Computed values

According to r2SCAN meta-GGA, cesium rubidium gold oxide (Cs$_{2}$Rb$_{4}$Au$_{2}$O) (space group No. 139) has an imaginary part of the interband dielectric function at 3 eV of 0.89 and an imaginary part of the interband dielectric function at 5 eV of 2.9.
According to r²SCAN+rVV10, potassium lanthanum silver antimonide (KLaAg$_{2}$Sb$_{2}$) (space group No. 164) has an average electron effective mass of 0.62 mₑ.
At the r2SCAN meta-GGA level, hexagonal NbAgSe2 (space group P63/mmc) shows an Ag 4d PDOS at E$_{F}$ (states/eV/Ag atom) of 0.011, a Nb 4d PDOS at E$_{F}$ (states/eV/Nb atom) of 0.40 and a Se 4p PDOS at E$_{F}$ (states/eV/Se atom) of 0.039.
At the r2SCAN meta-GGA level, LiTaTeO6 (space group R3) shows a V$_{zz}$(Li) of 0.133 ×10²¹ V/m², an asymmetry parameter of the electric field gradient at Li of 0.00, an absolute value of the nuclear quadrupole coupling constant of lithium of 0.129 MHz, a highest ν$_{NQR}$(Li) of 0.064 MHz, a V$_{zz}$(Ta) of -0.101 ×10²¹ V/m² and an asymmetry parameter of the electric field gradient at Ta of 0.00.
According to r2SCAN meta-GGA, the Fe-W-Al compound Fe$_{2}$WAl (space group No. 123) has a DOS at E$_{F}$ with SOC of 0.40 per eV per atom and a cohesion energy calculated with SO coupling of 5.13 eV per atom.
At the r2SCAN meta-GGA level, Hf2ON2 (space group P1) shows a single-crystal elastic constant C44 of 111 GPa, a single-crystal elastic constant C55 of 107 GPa, a single-crystal elastic constant C66 of 106 GPa, a single-crystal elastic constant C14 of 0.2 GPa, a single-crystal elastic constant C15 of -0.1 GPa and a single-crystal elastic constant C16 of 0.2 GPa.
At the r2SCAN meta-GGA level, the Ti-W-Fe compound Ti$_{2}$WFe (space group No. 123) shows a highest spin moment in any atom-centred sphere of 2.07 μB.
At the r2SCAN meta-GGA level, NiPd2Se4 (space group C2/m) shows a DOS at E$_{F}$ of 0.49 per eV per atom.
At the HSE06 hybrid DFT level, CoCu$_{2}$GeSe$_{4}$ (space group No. 31) shows a computed band gap of 1.34 eV.
According to r2SCAN meta-GGA, Au8ZnAl2 (space group C2/m) has an average imaginary part of the interband relative permittivity (800–2500 nm) of 50.
According to r2SCAN meta-GGA, Ge<sub>2</sub>Hf<sub>2</sub>NbV (space group Immm) has a hyperbolic spectral bandwidth Δ(ħω) of 0.00 eV and an average imaginary part of the interband relative permittivity (800–2500 nm) of 33.
At the r2SCAN meta-GGA level, MgAu4In (space group Cmmm) shows a product of resistivity and electron mean free path along the least favourable axis of 10.4 ×10⁻¹⁶ Ω m².